gallium mononitride, cobalt-for-gallium substitution, charge 0, spin 2, about Cs symmetry, nucleus: Ga with 4 N at 1.94 to 1.96 Å, 3.18 Å from the atom with the most spin; HSE06 (remark: the isotropic part lacks core polarization); Fermi contact term for ⁶⁹Ga: 3.33 MHz; ⁶⁹Ga anisotropic hyperfine parameter b (A∥ = a + 2b): 1.30 MHz
beta-Ga2O3 (C2/m), As on O's site, charge +2, spin 1/2, on the O site with 3 Ga at a mean 1.91 Å, about C1 symmetry, nucleus: Ga with 4 O at 1.82 to 1.89 Å, 3.06 Å from the atom with the most spin; HSE06 (remark: this charge is never the stable one; the isotropic part lacks core polarization); Fermi contact term for ⁶⁹Ga: -22.7 MHz; ⁶⁹Ga anisotropic hyperfine parameter b (A∥ = a + 2b): 0.74 MHz